DFT results

Crystal  Symmetry  Case  Theory  Remark  Result
γ-H$_{4}$NBr  -  two-dimensional (2D) nanosheet, 1 monolayer  rev-vdW-DF2  -  cleavage energy 0.3 J/m2
Hg$_{3}$Pd$_{6}$Mg$_{3}$LaSr$_{2}$  F222, no. 22  -  HSE06  doubtful: it includes the strain energy of another functional's geometry  energy of formation -0.7 eV/atom